First-principles data

We ran ωB97X-D3(BJ) on gaseous MnCp(C2Me2)(CO)⁻ (quartet, anion of: (2-butyne)(carbonyl)(cyclopentadienyl)manganese) (remark: a ground state's spin is unsure) and found that its Hirshfeld spin population on the 2-butyne ligand is -0.1 and its Hirshfeld fragment spin population ρ_spin of the carbonyl ligand is -0.27.